Simulation summary

We ran r2SCAN+U on orthorhombic KNa2FeO3 in Pnma and found that its average volume of potassium atoms by Bader partitioning is 19.5 Å³, its average volume of sodium atoms by Bader partitioning is 8.8 Å³, its average volume of iron atoms by Bader partitioning is 9.9 Å³ and its average volume of oxygen atoms by Bader partitioning is 18.7 Å³.
We ran r²SCAN on tetragonal ordered CaIn0.5Ga3.5 in P-4m2 and found that its average volume of calcium atoms by Bader partitioning is 15.3 Å³, its average volume of indium atoms by Bader partitioning is 24.5 Å³ and its average volume of gallium atoms by Bader partitioning is 21.9 Å³.
We ran r2SCAN+rVV10 on rhombohedral CrP2S6 in R3 and found that its average volume of chromium atoms by Bader partitioning is 9.9 Å³, its average volume of phosphorus atoms by Bader partitioning is 10.9 Å³ and its average volume of sulfur atoms by Bader partitioning is 25.8 Å³.
We ran r²SCAN on tetragonal Pd12P5 in I4/m and found that its average volume of palladium atoms by Bader partitioning is 15.2 Å³ and its average volume of phosphorus atoms by Bader partitioning is 13.3 Å³.
When Sr2Pb2CuFeO6 in Pmc21 is calculated with r2SCAN+U, the average volume of strontium atoms by Bader partitioning is 16.3 Å³, the average volume of lead atoms by Bader partitioning is 24.0 Å³, the average volume of copper atoms by Bader partitioning is 16.3 Å³, the average volume of iron atoms by Bader partitioning is 7.4 Å³ and the average volume of oxygen atoms by Bader partitioning is 13.9 Å³.
We ran r²SCAN on tetragonal MnCoPt2 in P4/mmm and found that its average volume of manganese atoms by Bader partitioning is 9.7 Å³, its average volume of cobalt atoms by Bader partitioning is 10.6 Å³ and its average volume of platinum atoms by Bader partitioning is 18.1 Å³.
We ran r²SCAN on tetragonal Ca2FeZnN in P4/mmm and found that its average volume of calcium atoms by Bader partitioning is 13.7 Å³, its average volume of iron atoms by Bader partitioning is 19.3 Å³, its average volume of zinc atoms by Bader partitioning is 31.0 Å³ and its average volume of nitrogen atoms by Bader partitioning is 14.7 Å³.
When cubic ordered Sr0.75Ca0.25 in Pm-3m is calculated with r²SCAN, the average volume of strontium atoms by Bader partitioning is 44.5 Å³ and the average volume of calcium atoms by Bader partitioning is 79.3 Å³.
We ran r²SCAN on monoclinic Sr2Ni2In in C2/c and found that its average volume of strontium atoms by Bader partitioning is 20.3 Å³, its average volume of nickel atoms by Bader partitioning is 23.2 Å³ and its average volume of indium atoms by Bader partitioning is 31.1 Å³.
When orthorhombic Ba3Ni4As4 in Pmmm is calculated with r²SCAN, the average volume of barium atoms by Bader partitioning is 24.7 Å³, the average volume of nickel atoms by Bader partitioning is 16.7 Å³ and the average volume of arsenic atoms by Bader partitioning is 24.0 Å³.
We ran r²SCAN on hexagonal PaCuGe in P-6m2 and found that its average volume of protactinium atoms by Bader partitioning is 21.9 Å³, its average volume of copper atoms by Bader partitioning is 15.6 Å³ and its average volume of germanium atoms by Bader partitioning is 19.4 Å³.
We ran r2SCAN+U+rVV10 on monoclinic Fe2AlCl8 in C2/m and found that its average volume of iron atoms by Bader partitioning is 12.0 Å³, its average volume of aluminum atoms by Bader partitioning is 4.2 Å³ and its average volume of chlorine atoms by Bader partitioning is 30.5 Å³.
When tetragonal CaLaPd5Si2 in P4/mmm is calculated with r²SCAN, the average volume of calcium atoms by Bader partitioning is 13.0 Å³, the average volume of lanthanum atoms by Bader partitioning is 18.5 Å³, the average volume of palladium atoms by Bader partitioning is 19.8 Å³ and the average volume of silicon atoms by Bader partitioning is 15.6 Å³.
We ran r²SCAN on rhombohedral Au6In2Si in R-3m and found that its average volume of gold atoms by Bader partitioning is 21.1 Å³, its average volume of indium atoms by Bader partitioning is 18.6 Å³ and its average volume of silicon atoms by Bader partitioning is 10.6 Å³.
We ran r²SCAN on rhombohedral Sc4RhPt2 in R-3m and found that its average volume of scandium atoms by Bader partitioning is 11.2 Å³, its average volume of rhodium atoms by Bader partitioning is 22.5 Å³ and its average volume of platinum atoms by Bader partitioning is 33.4 Å³.
When tetragonal EuAu2Si2 in I4/mmm is calculated with r²SCAN, the average volume of europium atoms by Bader partitioning is 18.8 Å³, the average volume of gold atoms by Bader partitioning is 22.3 Å³ and the average volume of silicon atoms by Bader partitioning is 16.3 Å³.
When tetragonal Rb5PdAuO2 in P4/mmm is calculated with r2SCAN+rVV10, the average volume of rubidium atoms by Bader partitioning is 30.2 Å³, the average volume of palladium atoms by Bader partitioning is 37.5 Å³, the average volume of gold atoms by Bader partitioning is 54.7 Å³ and the average volume of oxygen atoms by Bader partitioning is 16.8 Å³.
We ran r²SCAN on Y2CoRh in P4/mmm and found that its average volume of yttrium atoms by Bader partitioning is 15.2 Å³, its average volume of cobalt atoms by Bader partitioning is 22.8 Å³ and its average volume of rhodium atoms by Bader partitioning is 25.8 Å³.
When tetragonal Mn2PtGe in P4/mmm is calculated with r²SCAN, the average volume of manganese atoms by Bader partitioning is 11.0 Å³, the average volume of platinum atoms by Bader partitioning is 20.7 Å³ and the average volume of germanium atoms by Bader partitioning is 16.3 Å³.
We ran r²SCAN on CaNi4Ga6 in P-6m2 and found that its average volume of calcium atoms by Bader partitioning is 13.4 Å³, its average volume of nickel atoms by Bader partitioning is 14.4 Å³ and its average volume of gallium atoms by Bader partitioning is 15.1 Å³.
When tetragonal Ir2MnGa in P4/mmm is calculated with r²SCAN, the average volume of iridium atoms by Bader partitioning is 18.2 Å³, the average volume of manganese atoms by Bader partitioning is 9.2 Å³ and the average volume of gallium atoms by Bader partitioning is 9.9 Å³.
We ran r2SCAN+U+rVV10 on triclinic Cs3NiCl5 in P-1 and found that its average volume of cesium atoms by Bader partitioning is 37.4 Å³, its average volume of nickel atoms by Bader partitioning is 12.7 Å³ and its average volume of chlorine atoms by Bader partitioning is 34.5 Å³.
When tetragonal MnCoAl2 in P4/mmm is calculated with r²SCAN, the average volume of manganese atoms by Bader partitioning is 16.8 Å³, the average volume of cobalt atoms by Bader partitioning is 18.5 Å³ and the average volume of aluminum atoms by Bader partitioning is 7.4 Å³.
We ran r²SCAN on monoclinic AuRhS2 in P2/c and found that its average volume of gold atoms by Bader partitioning is 24.2 Å³, its average volume of rhodium atoms by Bader partitioning is 13.9 Å³ and its average volume of sulfur atoms by Bader partitioning is 18.0 Å³.
We ran r2SCAN+rVV10 on monoclinic AgCuGa2Te2Se2 in C2 and found that its average volume of silver atoms by Bader partitioning is 23.4 Å³, its average volume of copper atoms by Bader partitioning is 16.3 Å³, its average volume of gallium atoms by Bader partitioning is 16.4 Å³, its average volume of tellurium atoms by Bader partitioning is 36.4 Å³ and its average volume of selenium atoms by Bader partitioning is 30.0 Å³.
When NaGaGe2O6 in C2/c is calculated with r²SCAN, the average volume of sodium atoms by Bader partitioning is 8.1 Å³, the average volume of gallium atoms by Bader partitioning is 7.1 Å³, the average volume of germanium atoms by Bader partitioning is 7.5 Å³ and the average volume of oxygen atoms by Bader partitioning is 14.0 Å³.
When tetragonal YGa6 in P4/nbm is calculated with r²SCAN, the average volume of yttrium atoms by Bader partitioning is 16.8 Å³ and the average volume of gallium atoms by Bader partitioning is 19.2 Å³.
We ran r²SCAN on monoclinic Sc4Nb2C3Bi3 in C2/c and found that its average volume of scandium atoms by Bader partitioning is 10.8 Å³, its average volume of niobium atoms by Bader partitioning is 15.3 Å³, its average volume of carbon atoms by Bader partitioning is 15.9 Å³ and its average volume of bismuth atoms by Bader partitioning is 31.2 Å³.
We ran r²SCAN on orthorhombic La3Pt2Ga3 in Cmcm and found that its average volume of lanthanum atoms by Bader partitioning is 23.4 Å³, its average volume of platinum atoms by Bader partitioning is 28.2 Å³ and its average volume of gallium atoms by Bader partitioning is 22.9 Å³.
We ran r2SCAN+rVV10 on AgMn2InTe4 in I-42m and found that its average volume of silver atoms by Bader partitioning is 25.2 Å³, its average volume of manganese atoms by Bader partitioning is 17.2 Å³, its average volume of indium atoms by Bader partitioning is 24.2 Å³ and its average volume of tellurium atoms by Bader partitioning is 43.1 Å³.
When Ca6GaSi2 in Immm is calculated with r²SCAN, the average volume of calcium atoms by Bader partitioning is 18.0 Å³, the average volume of gallium atoms by Bader partitioning is 57.4 Å³ and the average volume of silicon atoms by Bader partitioning is 42.0 Å³.
When tetragonal Ra3AlO5 in I4/mcm is calculated with r²SCAN, the average volume of radium atoms by Bader partitioning is 26.2 Å³, the average volume of aluminum atoms by Bader partitioning is 3.5 Å³ and the average volume of oxygen atoms by Bader partitioning is 16.5 Å³.